ZnAlBO4 in I-4, biaxially strained by +0.8% in the (001) plane / vdW-DF-cx / E_strained − E_unstrained 0.641 meV atom⁻¹ / average of the two in-plane principal stresses (tension taken as positive) 1.422 GPa
HfCu2 in P6/mmm, biaxially strained by +0.75% in the (0001) plane / HSE06 (remark: doubtful) / E_strained − E_unstrained 1.471 meV atom⁻¹